{"compound": "bare W(110)", "system": "reaction HfCl4 → HfCl3* + Cl* at a full inhibitor layer of pinacolborane (bound by HBpin → BC6H12O2* + ½ H2; 2.7 per nm²), 1.48 nm² cell", "method": "rev-vdW-DF2//r2SCAN+rVV10", "remark": "not checked against measurements; from a constrained structure, not a true saddle; the inhibitors move aside, over an unknown barrier; the top may be a constrained point on the way into the layer", "apparent activation energy relative to the separated reactants [eV]": 0.68, "transition-state destabilization by the inhibitor (positive if raised), inhibited minus uninhibited surface at their respective best sites [eV]": 3.30}
{"compound": "clean Pt(111) surface", "system": "reaction Hf(NMe2)4 → C8H23HfN4* + H* (by C-H scission; Hf(NMe2)4 = tetrakis(dimethylamido)hafnium) at a full inhibitor layer of butanal (bound by butanal → C4H7O* + ½ H2; 5.4 per nm²), less one molecule per cell,, 1.67 nm² cell", "method": "rev-vdW-DF2//r2SCAN+rVV10", "remark": "not checked against measurements; the reference layer relaxed to a lower form", "apparent activation energy relative to the separated reactants [eV]": 0.47, "activation barrier relative to the adsorbed state [eV]": 1.01, "transition-state destabilization by the inhibitor (positive if raised), inhibited minus uninhibited surface at their respective best sites [eV]": 3.24}
{"compound": "bare TiN(100)", "system": "reaction Ru(tmm)(CO)3 → Ru(tmm)(CO)2* + CO* (Ru(tmm)(CO)3 = tricarbonyl(trimethylenemethane)ruthenium) at a full inhibitor layer of p-toluidine (bound by toluidine → C7H8N* + ½ H2; 5.6 per nm²), less one molecule per cell,, 1.78 nm² cell", "method": "r2SCAN+rVV10", "remark": "not checked against measurements; from a constrained structure, not a true saddle", "apparent activation energy relative to the separated reactants [eV]": 4.18, "transition-state destabilization by the inhibitor (positive if raised), inhibited minus uninhibited surface at their respective best sites [eV]": 4.95}
{"compound": "Si(110) at 1 ML H coverage (one H on every top-layer Si)", "system": "reaction Si-H* + MoOCl4 → Si-Cl* + MoHOCl3, 1.25 nm² cell", "method": "HSE06-D3(BJ)//r2SCAN+rVV10 with a ωB97M-V cluster correction", "remark": "r2SCAN+rVV10 missed its lab check on barriers; the path was followed in a higher electronic state", "apparent activation energy relative to the separated reactants [eV]": 0.73}
{"compound": "a-SiO2 with a surface OH coverage of 4.1 per nm²", "system": "reaction O-H* + ZrCp(NMe2)3 → O-Zr(C5H5)(NMe2)2* + HNMe2 (ZrCp(NMe2)3 = (cyclopentadienyl)tris(dimethylamido)zirconium) at a full inhibitor layer of (dimethylamino)trimethylsilane (bound by SiMe3(NMe2) + H* → SiC3H9* + C2H7N; 2.8 per nm²), less one molecule per cell,, 1.45 nm² cell", "method": "HSE06-D3(BJ)//r2SCAN+rVV10", "remark": "not checked against measurements; an unconfirmed saddle; one patch of a glass that a learned potential made; the slab has a lower form", "apparent activation energy relative to the separated reactants [eV]": -0.60, "activation barrier relative to the adsorbed state [eV]": 0.25}
{"compound": "wurtzite CoO(0001) with 5.7 bridging OH per nm² (a model of native cobalt oxide)", "system": "reaction O-H* + MoO2Cl2 → O-MoO2Cl* + HCl at a full inhibitor layer of 3-hexyne (bound by hexyne + H* → C6H11*; 2.8 per nm²), less one molecule per cell,, 1.40 nm² cell", "method": "HSE06-D3(BJ)//r2SCAN+rVV10", "remark": "not checked against measurements", "apparent activation energy relative to the separated reactants [eV]": -1.27, "activation barrier relative to the adsorbed state [eV]": 0.79, "transition-state destabilization by the inhibitor (positive if raised), inhibited minus uninhibited surface at their respective best sites [eV]": 0.26}
{"compound": "amorphous Al2O3 with 7.2 OH per nm²", "system": "reaction O-H* + MoO2Cl2 → O-MoO2Cl* + HCl at a full inhibitor layer of pinacolborane (bound by HBpin + H* → BC6H12O2* + H2; 2.7 per nm²), less one molecule per cell,, 1.11 nm² cell", "method": "optB88-vdW//r2SCAN+rVV10", "remark": "not checked against measurements; one patch of a glass that a learned potential made; the slab has a lower form", "apparent activation energy relative to the separated reactants [eV]": -0.56, "activation barrier relative to the adsorbed state [eV]": 0.84}
{"compound": "amorphous HfO2 with 6.7 OH per nm²", "system": "reaction O-[C3H9Si]* + ZrCl4 → O-ZrCl3* + [C3H9Si]Cl at a full inhibitor layer of (dimethylamino)trimethylsilane (bound by SiMe3(NMe2) + H* → SiC3H9* + C2H7N; 2.5 per nm²), 1.19 nm² cell", "method": "rev-vdW-DF2//r2SCAN+rVV10", "remark": "not checked against measurements; one patch of a glass that a learned potential made", "apparent activation energy relative to the separated reactants [eV]": 0.25, "activation barrier relative to the adsorbed state [eV]": 1.03, "reaction energy to the adsorbed products, relative to the separated reactants [eV]": -1.05, "ΔE, separated reactants → separated products [eV]": -0.81}
{"compound": "clean Ru(0001) surface", "system": "reaction TiI4 → TiI3* + I* at a full inhibitor layer of aniline (bound by aniline → C6H6N* + ½ H2; 1.9 per nm²), 1.57 nm² cell", "method": "optB88-vdW//r2SCAN+rVV10", "remark": "not checked against measurements; from a constrained structure, not a true saddle; other bonds change too; the inhibitors move aside, over an unknown barrier", "apparent activation energy relative to the separated reactants [eV]": -4.21}
{"compound": "clean Cu(111) surface", "system": "reaction Ru(tmm)(CO)3 → Ru(tmm)(CO)2* + CO* (Ru(tmm)(CO)3 = tricarbonyl(trimethylenemethane)ruthenium) at a full inhibitor layer of thiophene (bound by thiophene → C4H3S* + ½ H2; 4.7 per nm²), less one molecule per cell,, 1.48 nm² cell", "method": "optB88-vdW//r2SCAN+rVV10", "remark": "not checked against measurements; from a constrained structure, not a true saddle; the inhibitors move aside, over an unknown barrier", "apparent activation energy relative to the separated reactants [eV]": 1.58, "activation barrier relative to the adsorbed state [eV]": 2.46, "transition-state destabilization by the inhibitor (positive if raised), inhibited minus uninhibited surface at their respective best sites [eV]": 1.62}
{"compound": "clean Co(0001) surface", "system": "reaction [C4H9O3P]H* + MoCl5 → [C4H9O3P]MoCl4* + HCl at a full inhibitor layer of butylphosphonic acid (bound by BuPO3H2 → PC4H10O3* + ½ H2; 5.4 per nm²), less one molecule per cell,, 1.47 nm² cell", "method": "rev-vdW-DF2//r2SCAN+rVV10", "remark": "not checked against measurements; the top may be a constrained point on the way into the layer", "apparent activation energy relative to the separated reactants [eV]": 0.40}
{"compound": "hydroxylated rutile SnO2(110), with 4.7 terminal OH and 4.7 bridging OH per nm²", "system": "reaction O-H* + MoCl5 → O-MoCl4* + HCl at a full inhibitor layer of (dimethylamino)trimethylsilane (bound by SiMe3(NMe2) + H* → SiC3H9* + C2H7N; 2.3 per nm²), 1.29 nm² cell", "method": "HSE06-D3(BJ)//r2SCAN+rVV10", "remark": "not checked against measurements; a higher saddle may lie on the way; from a constrained structure, not a true saddle; sensitive to the slab's thickness", "apparent activation energy relative to the separated reactants [eV]": 1.34, "activation barrier relative to the adsorbed state [eV]": 1.86, "transition-state destabilization by the inhibitor (positive if raised), inhibited minus uninhibited surface at their respective best sites [eV]": 2.87}
{"compound": "hydroxylated m-ZrO2(-111) with 4.5 bridging OH/nm²", "system": "reaction MoCl5 → MoCl4* + Cl* at a full inhibitor layer of acetylacetone (enol) (bound by Hacac + OH* → C5H7O2* + H2O; 3.0 per nm²), 1.33 nm² cell", "method": "rev-vdW-DF2//r2SCAN+rVV10", "remark": "not checked against measurements; the inhibitors move aside, over an unknown barrier; the top may be a constrained point on the way into the layer", "apparent activation energy relative to the separated reactants [eV]": 1.21, "transition-state destabilization by the inhibitor (positive if raised), inhibited minus uninhibited surface at their respective best sites [eV]": 3.69}
{"compound": "clean Mo(110) surface", "system": "reaction Si(OH)(OtBu)3 → Si(OtBu)3* + OH* (Si(OH)(OtBu)3 = tris(tert-butoxy)(hydroxy)silane) at a full inhibitor layer of (dimethylamino)trimethylsilane (bound by SiMe3(NMe2) → SiC5H14N* + ½ H2; 2.0 per nm²), less one molecule per cell,, 1.54 nm² cell", "method": "r2SCAN+rVV10", "remark": "not checked against measurements; from a constrained structure, not a true saddle", "apparent activation energy relative to the separated reactants [eV]": -0.29, "activation barrier relative to the adsorbed state [eV]": 0.97, "transition-state destabilization by the inhibitor (positive if raised), inhibited minus uninhibited surface at their respective best sites [eV]": 1.61}
{"compound": "β-Si3N4(0001) with 6.0 OH and 6.0 NH per nm², carrying the product of Ru(chd)(CO)3 → Ru(chd)(CO)2* + CO", "system": "reaction Ru(chd)(CO)2* + H2 → RuH(CO)2(chd·H)* (and then RuC8H10O2 leaves to the gas), 1.50 nm² cell", "method": "HSE06-D3(BJ)//r2SCAN+rVV10", "remark": "not checked against measurements; a higher saddle may lie on the way; a lower path may exist; an unconfirmed saddle; the reference surface relaxed to a lower form; the saddle may be that of another motion; the slab has a lower form", "apparent activation energy relative to the separated reactants [eV]": 0.74}
{"compound": "bare TaN(100) (cubic, distorted)", "system": "reaction [C5H14NSi]* + Hf(NMe2)4 → NMe2* + [C5H14NSi]Hf(NMe2)3* (Hf(NMe2)4 = tetrakis(dimethylamido)hafnium) at a full inhibitor layer of (dimethylamino)trimethylsilane (bound by SiMe3(NMe2) → SiC5H14N* + ½ H2; 1.9 per nm²), 1.54 nm² cell", "method": "optB88-vdW//r2SCAN+rVV10", "remark": "not checked against measurements; from a constrained structure, not a true saddle; its electronic state is in doubt; the ideal slab's distortion is peculiar to this cell; the true top may be higher", "apparent activation energy relative to the separated reactants [eV]": 1.59, "activation barrier relative to the adsorbed state [eV]": 2.81}
{"compound": "amorphous MoO3 with 4.1 OH/nm² (model of the native oxide on Mo)", "system": "reaction O-H* + Ru(tmm)(CO)3 → O-Ru(CO)3(tmm·H)* (Ru(tmm)(CO)3 = tricarbonyl(trimethylenemethane)ruthenium) at a full inhibitor layer of bis(dimethylamino)dimethylsilane (bound by SiMe2(NMe2)2 + H* → SiC4H12N* + C2H7N; 2.0 per nm²), 1.46 nm² cell", "method": "r2SCAN+rVV10", "remark": "not checked against measurements; a structure isn't fully relaxed; from a constrained structure, not a true saddle; one patch of a glass that a learned potential made", "apparent activation energy relative to the separated reactants [eV]": 1.03, "activation barrier relative to the adsorbed state [eV]": 1.59, "transition-state destabilization by the inhibitor (positive if raised), inhibited minus uninhibited surface at their respective best sites [eV]": 0.97}
{"compound": "Cu2O(100) with 5.6 bridging OH per 100 Å² (model for the native oxide on copper)", "system": "reaction O-[C6H11]* + Ru(EtCp)2 → O-Ru(EtCp)* + [C6H11]EtCp (Ru(EtCp)2 = bis(ethylcyclopentadienyl)ruthenium) at a full inhibitor layer of 3-hexyne (bound by hexyne + H* → C6H11*; 2.8 per nm²), less one molecule per cell,, 1.43 nm² cell", "method": "optB88-vdW//r2SCAN+rVV10", "remark": "not checked against measurements; from a constrained structure, not a true saddle", "apparent activation energy relative to the separated reactants [eV]": 2.62, "activation barrier relative to the adsorbed state [eV]": 3.94}
{"compound": "hydroxylated wurtzite ZnO(0001), with 5.6 bridging OH per nm²", "system": "reaction O-[C3H9Si]* + Hf(NMe2)4 → O-Hf(NMe2)3* + [C3H9Si]NMe2 (Hf(NMe2)4 = tetrakis(dimethylamido)hafnium) at a full inhibitor layer of (dimethylamino)trimethylsilane (bound by SiMe3(NMe2) + H* → SiC3H9* + C2H7N; 2.8 per nm²), 1.44 nm² cell", "method": "HSE06-D3(BJ)//r2SCAN+rVV10", "remark": "not checked against measurements; a higher saddle may lie on the way; from a constrained structure, not a true saddle; the polar slab has an unscreened field", "apparent activation energy relative to the separated reactants [eV]": 2.51, "activation barrier relative to the adsorbed state [eV]": 3.12}